DFT results

Q: What does GW (G0W0@LDA) give for NaRbHI (space group P4mm) (+2% uniaxial strain along [001])?
A: The calculated minimum direct energy gap is 5.644 eV.

Task: estimate the PET-OMat-S (machine-learned potential) result for Nb4N5 (space group I4/m).
Answer: E_form -1.00 eV atom⁻¹

Q: What does DFT-PBE give for Lu2InGaO6 (space group P-6m2)?
A: The calculated minimum direct energy gap is 2.302 eV.

Task: estimate the optB86b-vdW result for SnSi5 (space group Imm2) (at 1 GPa).
Answer: orientationally averaged effective hole mass (harmonic average) 0.192 m_e

Task: estimate the DFT-PBE result for TiSiC2 (space group R3m).
Answer: CBM effective mass 0.81 m_e

Task: estimate the DFT-PBE result for Cd4S2SeTe (space group Cmmm).
Answer: volume 24.0 Å3/atom

Q: What does SevenNet-0 (machine-learned potential) give for NbHf2Sc (space group Pmm2) (-3% biaxial strain in the (001) plane) (remark: doubtful: it relaxed to a cell whose proportions differ from the given one's by over 8%)?
A: The volume is 21.4 Å3/atom.

Task: estimate the DFT-PBEsol result for MnMo (space group Cmmm) (+1% uniaxial strain along [100], other dimensions held).
Answer: N(E) within ~0.2 eV of EF 0.991 states/eV per atom, average Fermi velocity 4.255 10⁵ m/s, near-EF spin polarization 38.51 %, largest local magnetic moment (spin contribution) 1.575 μ_B, ΔE vs. the undeformed cell 1.258 meV/atom and tension-positive uniaxial stress 3.142 GPa

Q: What does PET-OMat-S (machine-learned potential) give for Hg3Zn3P4 (space group P-43m)?
A: The volume is 21.9 Å3/atom.

Q: What does PBE0@PBE give for SrBaLi2H6 (space group P4/mmm)?
A: The calculated bandgap energy is 3.61 eV.

Task: estimate the SevenNet-l3i5 (machine-learned potential) result for Ga2InAlO6 (space group R3).
Answer: volume 10.4 Å3/atom

Q: What does HSEsol give for Al2GaInP4 (space group P-4m2)?
A: The calculated bandgap energy is 2.22 eV.